Computed values

compound & symmetry & functional & hole effective mass m$_h$* harmonically averaged over directions [m₀] \\
\hline
BiO$_6$Pb$_2$Ta & Pmm2 & DFT (PBE) & 1.313 \\